Simulation summary

| compound | symmetry | case | theory | volume [Å³/atom] |
|---|---|---|---|---|
| HfVSiO6 | P3m1 | at 10 GPa | DFT-LDA | 8.6 |
| orthorhombic AgAu2Sn | Pmm2 | +2.4% uniaxial strain along [010] | DFT-LDA | 17.9 |